Calculated properties

Within PBEsol+D3(BJ), monoclinic Sr2Na4Se3S (Cm) (remark: doubtful: it includes the strain energy of another functional's geometry) is found to have a mixing energy relative to SrNa2S2 and SrNa2Se2 in the P-3m1 structure of 3.626 meV per atom.
Within PBEsol+D3(BJ), monoclinic Sr2Na4SeS3 (Cm) (remark: doubtful: it includes the strain energy of another functional's geometry) is found to have a mixing energy relative to SrNa2S2 and SrNa2Se2 in the P-3m1 structure of 3.769 meV per atom.